Simulation summary

crystal	symmetry	system	method	density of states N(E) averaged over approximately E$_{F}$ ± 0.2 eV [states/eV per atom]
(010)-oriented NbIrGe surface	#62	t$_{film}$ = 7.8 Å	revPBE	0.835